{"compound": "α-In2Se3-type monolayer of GaInS2Se with S-Ga-Se-In-S stacking from the bottom", "system": "the polar form is the one with its fourfold metal below, uniform polarization reversal at fixed lattice, at the transition state", "method": "r²SCAN+rVV10", "remark": "not checked against measurements", "minimum Ga–S distance for 6-fold coordinated Ga [Å]": 2.40, "maximum Ga-S distance for Ga with 6 neighbors [Å]": 2.46, "minimum Ga–Se distance for 6-fold coordinated Ga [Å]": 2.63, "maximum Ga-Se distance for Ga with 6 neighbors [Å]": 2.88, "minimum In–S distance for 4-fold coordinated In [Å]": 2.48, "maximum In-S distance for In with 4 neighbors [Å]": 2.51}